DFT results

polar orthorhombic (Pca21) ZrO2 with La on 6.25% of the cation sites and compensating vacancies on 1.56% of the O sites, (111) film at -1% biaxial strain, one quasi-random Zr30La2O63 cell, uniform polarization reversal with oxygen crossing the cation planes, through Pbcm by DFT (PBEsol) (remark: the same calculation in r2SCAN+rVV10 missed its lab check; real films switch at far lower fields) -> intrinsic coercive field from the path's steepest slope (forward) 14.5 MV/cm, intrinsic coercive field from the path's steepest slope (backward) 13.8 MV/cm
fluorite calcium difluoride, missing Ca atom, spin-polarized, total moment 0 μB at charge state 0 and 1 μB at charge state -1 by DD-r2SCAN -> transition level above valence band (0/-1) 3.57 eV, transition level below conduction band (0/-1) 9.19 eV
β-trisilicon tetranitride, Hf-Hf pair (Hf_Si–Hf_Si), charge -1, spin 1/2, about C1 symmetry, nucleus: Hf with 5 N at 1.98 to 2.79 Å, part of the defect and with the most spin, mean of 2 alike by HSE06 hybrid DFT (remark: hardly checked against measurements for such a metal; the orbital term is left out, and may be large; the isotropic part lacks core polarization) -> isotropic ¹⁷⁷Hf hyperfine coupling a 36.8 MHz, axial ¹⁷⁷Hf hyperfine coupling b (A∥ = a + 2b) 16.3 MHz
α-Al2O3 [R-3c], Mg on Al's site next to Mg on Al's site, charge 0, spin 1, about Ci symmetry, nucleus: O with 4 Al at 1.87 to 2.04 Å, 2.51 Å from the atom with the most spin, mean of 2 alike by HSE06 hybrid DFT (remark: the sign means little, as η is near 1) -> quadrupole coupling eQVzz/h of ¹⁷O -0.94 MHz, field-gradient asymmetry η 0.91
α-quartz SiO2 [P3221], Mg on Si's site next to N on O's site, in its lowest form at each charge by DD-r2SCAN (remark: depends on the cell's size; not checked against measurements) -> pressure coefficient of the transition level's height above the valence band (+2/+1) -115 meV/GPa, pressure coefficient of the transition level's depth below the conduction band (+2/+1) 244 meV/GPa
transition state for conversion of Ta(CH₃O)₂(NH₂)₃ and NH₃ into Ta(CH₃O)(NH₂)₄ and CH₃OH by homogeneous vapor-phase protonolysis, along the singlet reaction coordinate by ωB97X-D3(BJ) -> magnitude of the imaginary frequency 876 cm-1, total Hirshfeld charge on the first reactant's atoms -0.01 e
CH3CH2OH adsorbed on Ru(0001) precovered with 3.1 Me-amd per nm², 1.59 nm² cell, Me-amd: N,N'-dimethylacetamidinate by rev-vdW-DF2 (remark: this method missed its lab check on clean surfaces; the clean surface's cell may differ in width; it binds differently on the clean surface) -> change in adsorption energy from the clean surface (positive if weaker) 0.38 eV
reactant complex (RC) for the ligand-exchange reaction TaH₃I₂ + BH₃ → TaH₄I + BH₂I in the gas phase, singlet state by PW6B95-D3(BJ)//ωB97X-D3(BJ) (remark: not checked against measurements) -> enthalpy at 298 K relative to the separated reactants -219.6 kJ/mol
aniline adsorbed on bare ZrN(100), coverage 0.73 per nm², intact by r2SCAN+rVV10 in VASP (remark: this method missed its lab check) -> adsorption energy (negative if bound) -1.69 eV
gas-phase reaction [Ti(CF3)4]2 → 2 Ti(CF3)4 by a collision-limit estimate on PBE0-D3(BJ) (remark: not checked against measurements; the functionals disagree widely; a species has a lower, rearranged form) -> log10 of an upper bound on the high-pressure rate constant in s⁻¹ (200 °C) 10.7, log10 of an upper bound on the high-pressure rate constant in s⁻¹ (300 °C) 12.6
SrO-terminated tetragonal SrTiO₃(001), initially clean, with 9.9 HF nm⁻² adsorbed, removal of one surface atom as SrF2(g), lateral cell area of 1.21 nm² by RPBE//r2SCAN+rVV10 (remark: not checked against measurements; a rebuilt layer, which a real surface needn't reach; an upper bound) -> removal energy (at the easiest site found, with any ligands taken from the surface) 2.92 eV
HI* on CH₂CHCHCH₂-precovered Mo(110), 1.8 CH₂CHCHCH₂ nm⁻², simulation cell of 1.12 nm² in the surface plane by RPBE//rev-vdW-DF2 (remark: the same calculation in rev-vdW-DF2 missed its lab check on clean surfaces; an adsorbed state may be short-lived; the layer has a lower arrangement that the search missed) -> change in adsorption energy from the clean surface (positive if weaker) 0.15 eV
wurtzite aluminium nitride, Ru incorporated on the Al sublattice, charge +2, spin 1/2, about Cs symmetry, nucleus: Ru with 4 N at 1.86 to 1.96 Å, part of the defect and with the most spin by DD-PBE0 on HSE06 geometries (remark: not checked against measurements) -> quadrupole coupling eQVzz/h of ¹⁰¹Ru 181 MHz
reaction TiI4(g) + 3/2 Si2H6(g) → TiSi2(s) + SiI4(g) + 9/2 H2(g) by r2SCAN+rVV10//rev-vdW-DF2 (remark: this method missed its lab check, putting depositions too far uphill) -> electronic reaction energy -0.21 eV, reaction free energy with each gas at 1 bar (200 °C) -1.63 eV, reaction free energy with each gas at 1 bar (300 °C) -1.89 eV, reaction free energy with each gas at 1 bar (400 °C) -2.16 eV
Co at the Σ3 (112)[1-10] symmetric tilt grain boundary in fcc Cu, substituting for Cu, 3.19 solute atoms per nm² by DFT-LDA (remark: the solute's site lies off the boundary plane) -> magnetic moment of the Co solute 1.13 μB
the reaction AlH(EtCp)* → Al(EtCp)* + H* on Al-terminated Ni2Al3(10-11) by rev-vdW-DF2 (remark: this method missed its lab check) -> activation barrier from the adsorbed reactant 0.07 eV
HCOOH(ads) → CHOH(ads) + O(ads) on the Ir(100) surface by harmonic transition-state theory on RPBE//rev-vdW-DF2 -> log10 of the forward rate constant in s⁻¹ (200 °C) 3.0, log10 of the forward rate constant in s⁻¹ (300 °C) 4.5, log10 of the forward rate constant in s⁻¹ (400 °C) 5.6, log10 of the backward rate constant in s⁻¹ (300 °C, per site at unit coverages) 5.8, log10 of the reaction probability per collision from the gas (300 °C) -10.5
antipolar orthorhombic (Pbca) ZrO₂ doped with 3.12 cat.% Be, charge-compensated by oxygen vacancies on 1.56% of the O sites, in-plane cell vectors of the polar phase's (001) plane scaled by -2% biaxial strain, own orientation of lowest energy, one special quasi-random Zr₃₁BeO₆₃ cell by r2SCAN+rVV10 (remark: not checked against measurements) -> shortest edge of the pseudocubic cell 4.976 Å, middle edge of the pseudocubic cell 5.164 Å, longest edge of the pseudocubic cell 5.263 Å
initially bare amorphous HfO2, then modified (added HBr: 0.8 per nm²), recoil ejection of OH from the surface, kick along the outward normal to the group OH as a whole, which has 2 O-Hf bonds to the surface and whose O lies 1.17 Å below the highest atom, 1.19 nm² cell at 0 K, one trajectory after a recoil of 8.44 eV by r2SCAN molecular dynamics (remark: a learned potential made the glass) -> rise of the OH (at 5.62 fs) 0.54 Å, rise of the OH (at 11.84 fs) 1.07 Å, rise of the OH (at 17.74 fs) 1.50 Å, rise of the OH (at 25.74 fs) 2.00 Å, rise of the OH (at 36.02 fs) 2.52 Å, rise of the OH (at 47.8 fs) 3.00 Å
interstitial Sb in amorphous TiN, seeded in the largest open-volume sites and relaxed, site-averaged by r2SCAN meta-GGA (remark: not checked against measurements; a learned potential made the glass; the glass settled further at some sites; an estimate, as the glass settled further at some sites) -> solution energy (against bulk Sb) 2.49 eV
reaction of Si(CH₃)₄ with PH₃ to form CH₃Si(CH₃)₂PH₂ and CH₄ in the gas phase by r2SCAN-D4//ωB97X-D3(BJ) (remark: the same calculation in ωB97M-V missed its lab check on activation energies) -> activation enthalpy at 298 K (from separated reactants, singlet path) 263.5 kJ/mol
pristine Ta(110), ordered monolayer of the thiol C6H5F9S (R-SH → RS* + ½ H2, R = 1H,1H,2H,2H-perfluorohexyl), 3.26 molecules/nm², 1 per cell by rev-vdW-DF2 (remark: this kind of calculation missed its lab check) -> monolayer thickness (from the uncoated surface's top atom to the molecules', not counting H) 9.3 Å
gas-phase reaction in which the acetylacetonate complex Ir(acac)(CO) oxidatively adds GeH₄ to afford IrH(GeH₃)(acac)(CO), acac: acetylacetonate by ωB97X-D3(BJ) -> reaction entropy at 298 K and 1 bar -139.6 J/(mol K), zero-point contribution to the reaction enthalpy 8.2 kJ/mol
orthorhombic IrSi (iridium monosilicide) [Pnma], Br bound to the Si vacancy, Br neighboring 6 Ir and 4 Si, vacancy creation included, reference states: Br₂(g) for added Br, elemental silicon for removed Si by r2SCAN+rVV10 on rescaled r2SCAN geometries (remark: not checked against measurements) -> solution energy (without zero-point energy) 3.92 eV, solution energy (with zero-point energy from r2SCAN) 3.94 eV